Calculated properties

* Ge4C (#119): PET-MAD-S 1.6 (machine-learned potential) heat of formation 0.41 eV per atom